Q: What does one-shot HSE06 on r2SCAN+rVV10 orbitals and geometries give for a free-standing (-111) slab of monoclinic (P21/c) HfO$_{2}$ with 6 cation layers (bare, doped with 1 Ti for Hf per 44 Å² cell, dopants in the middle layers) (remark: not checked against measurements)?
A: The solution energy relative to rutile TiO$_{2}$ and monoclinic HfO$_{2}$ is 0.372 eV per Ti.

Task: estimate the B2GP-PLYP-D3(BJ)//ωB97X-D3(BJ) result for gaseous HfEt(NMe2)2 (name: bis(dimethylamido)(ethyl)hafnium) (remark: not checked against measurements; more diffuse functions might bind the anion more).
Answer: electron affinity (adiabatic) 0.30 eV and vertical electron detachment energy of the anion 0.31 eV

Task: estimate the r2SCAN+rVV10 result for the reaction La-O + HF → La-F + H-O of one molecule with one La-O bond in LaAlO$_{3}$ glass (at one 2.79 Å bond chosen for a low-lying TS, where the attacked La has 6 O neighbors and the leaving O has 4 La, at 87°, 127° and 130° to the bond) (remark: this method missed its lab check on reaction energies; a learned potential made the glass; other bonds change too; the search is unsure in glasses with a metal; the molecule falls apart with no barrier; the attacked bond doesn't fully break).
Answer: reaction energy relative to the gas-phase molecule and the pristine glass (negative = exothermic) -2.11 eV

Task: estimate the transition-state theory on rev-vdW-DF2//r2SCAN+rVV10 result for the reaction Ru(EtCp)2 → C14H17Ru* + H* (by C-H scission; Ru(EtCp)2 = bis(ethylcyclopentadienyl)ruthenium) at a full inhibitor layer of trichloro(propyl)silane (bound by Si(nPr)Cl3 → SiC3H7Cl2* + Cl*; 2.0 per nm²) on Cu(111) (clean surface) (1.48 nm² periodic slab, gas held at 10 Pa) (remark: not checked against measurements; an unconfirmed saddle; assumes that the H is carried off; the inhibitors move aside, over an unknown barrier; with estimated vibrations).
Answer: log10 of the site-normalized net reaction rate in s⁻¹ at 150 °C, with competing channels neglected -7.4, log10 of the site-normalized net reaction rate in s⁻¹ at 250 °C, with competing channels neglected -6.1 and log10 of the site-normalized net reaction rate in s⁻¹ at 350 °C, with competing channels neglected -5.2

Q: What does r2SCAN+rVV10//rev-vdW-DF2 give for atomic H on N(CH$_{3}$)$_{2}$-precovered Mo(110) (4.5 N(CH$_{3}$)$_{2}$/nm²) (1.12 nm² of surface per periodic cell) (remark: the same calculation in rev-vdW-DF2 missed its lab check on clean surfaces)?
A: The ΔE$_{form}$, H$_{2}$(g) reference is -0.83 eV and the ΔΔE_ads vs. clean surface (positive = weaker binding) is -0.02 eV.

Task: estimate the r2SCAN on r2SCAN+rVV10 geometries result for a C atom (in C3H9Si; bonded to 3 H and Si; one of 3 alike) of the adsorbed product of the step SiMe3(NMe2) → SiMe3* + NMe2* on bare Pd(111) slab (at a coverage of 0.95/nm²) (remark: the product may have lower forms).
Answer: Q$_{Bader}$ of C (ground state) -0.74 e, C Bader charge (core-hole state, incl. hole charge) -1.40 e and adsorbate's uptake of Bader electrons in response to core ionisation (overstates the charge transfer) 0.56

Task: estimate the r²SCAN result for a Zn atom (bonded to 4 O; 3.18 Å from the defect) at interstitial H (charge -1; as H on metal; nearest metals Zn at 1.9 Å, In at 2.0 Å, In at 2.2 Å, Zn at 3.2 Å and Ga at 3.3 Å) in amorphous In-Ga-Zn oxide (In:Ga:Zn = 5:1:6) (remark: not checked against measurements; a learned potential made the glass; usually not the lowest form at this charge; without the cell's charged background, about 0.2 eV higher per unit of positive charge; with the core hole its sign may differ).
Answer: initial-state contribution to the Zn 1s binding energy shift from the average over Zn atoms in the defect-free film 0.25 eV and initial-state chemical shift of the Zn 1s XPS binding energy from the same atom's defect-free value -0.10 eV

Task: estimate the ωB97M-V//r2SCAN+rVV10 result for the reaction O-H* + HfCp2Me2 → O-Hf(C5H5)2Me* + CH4 (HfCp2Me2 = bis(cyclopentadienyl)dimethylhafnium) on amorphous WO3 with 4.1 OH per nm² (a model of tungsten's native oxide) (1.46 nm² cell) (remark: r2SCAN+rVV10 missed its lab check on barriers; a lower path may exist; one patch of a glass that a learned potential made).
Answer: E$_{TS}$ relative to the separated reactants -0.75 eV

Q: What does LC-ωPBE-D3(BJ)/SMD//B3LYP-D4 give for the aqueous cleavage of the Si-N bond of Si(NHSiH3)(NH2)2-NHSiH3 (a cluster model of silicon nitride) by water (helped by H3PO4) (3 further explicit waters, etchant at 1 mol/L, associative path) (remark: this method missed its lab check; probably overstates the barrier, as another protonated group would leave first; ωB97M-V's Si-N barriers are far below those from measured etch rates)?
A: The overall free-energy barrier ΔG‡ (25 °C, largest climb from the reactants or any earlier minimum) is 36.9 kJ/mol and the log10 of the pseudo-first-order Eyring rate constant per bond in s⁻¹ at 25 °C and 1 mol/L etchant is 6.3.

Q: What does B2GP-PLYP-D3(BJ)//ωB97X-D3(BJ) give for gaseous BCl2(OEt) (name: dichloro(ethoxy)borane) (remark: not checked against measurements)?
A: The vertical ionization potential is 11.34 eV and the adiabatic ionization energy is 10.73 eV.

Q: What does r2SCAN+rVV10//rev-vdW-DF2 give for the reaction N2H4* + CH3O* → CH3OH* + NH2NH* on N-terminated ε-TaN(10-11) (remark: the same calculation in rev-vdW-DF2 missed its lab check)?
A: The barrier height from the separately adsorbed reactants is 1.17 eV.

Q: What does r2SCAN-D4//ωB97X-D3(BJ) give for the gas-phase dissociative ionization e⁻ + SnI3 → SnI2 + I⁺ + 2 e⁻ (remark: not checked against measurements)?
A: The reaction threshold energy from thermochemistry at 0 K is 11.56 eV.

Task: estimate the r2SCAN+rVV10 result for the etch step (*Si)2(*SiH)SiF + HF(g) + H2O(g) → (*Si)2SiF2 + *SiH2 + H2O(g) (HF breaking the Si-Si dimer bond, with H2O as the proton's relay; doped with P; P in place of a subsurface Si, two bonds from the site) on Si(100)-(2×1), with one H on each dimer atom (1.18 nm² cell) (remark: a state is metallic, and so sensitive to the k-mesh; the saddle covers only part of the step).
Answer: ΔZPE‡ (relative to the adsorbed state) -0.05 eV and zero-point vibrational energy (ZPVE) contribution to the transition state energy relative to isolated reactants 0.11 eV

Task: estimate the r2SCAN+rVV10 result for the etch step (*N)2Si(OH)2 + H2O(g) → (*N)Si(OH)3 + *NH (H2O breaking the Si-N back bond, with a neighbouring group of the surface as the proton's relay; once the site has reacted with 1 H2O; the site also has a dative bond to *NH2) on β-Si$_{3}$N$_{4}$(0001) with surface group densities of 6.0 nm⁻² for NH$_{2}$ and 6.0 nm⁻² for NH (computational cell spanning 1.50 nm² in the surface plane) (remark: other bonds change too).
Answer: μ$_{⊥}$(products adsorbed) − μ$_{⊥}$(initial surface) per cell, positive toward the vacuum 0.00 e Å

Task: estimate the HSE06 result for N-doped amorphous In-Zn-O (one N_O, In:Zn = 2:1) (at an O site with original In–O bond lengths of 2.04, 2.05 and 2.11 Å) (remark: a learned potential made the glass; not checked against measurements, and a related check on crystals missed; the RPA puts such levels lower in energy; one site in one model; includes a lasting rearrangement of the glass).
Answer: charge-state transition level (-/+) under the CBM 0.57 eV

Task: estimate the HSE06 + Boltzmann transport with a constant mean free path result for alpha-La (cell and coordinates from the r²SCAN meta-GGA) (remark: the same calculation in r2SCAN missed its lab check; the structure isn't fully relaxed; the lattice has imaginary phonons at 295 K in one or more functionals).
Answer: apparent charge-carrier density from the modulus of the mean Hall constant at 295 K 4.02 ×10²² cm⁻³ and Hall mobility μ$_{H}$ at 295 K per nanometer of mean free path 1.22 cm²/Vs